[r2SCAN+rVV10] tungsten(110) in contact with beryllium aluminate (101): separation between the metal and substrate slabs = 1.83 Å